Simulation summary

orthorhombic CsScSe<sub>2</sub>O<sub>6</sub> [Pnma] was studied in optB86b-vdW, where its formation energy from the elements equals -1.87 eV atom⁻¹.
Within r2SCAN+D3, BaZnP2O7 [P-1] (remark: of the electrons alone, at long wavelengths) is found to have a refr. index of 1.69 and a birefringence magnitude of 0.0433.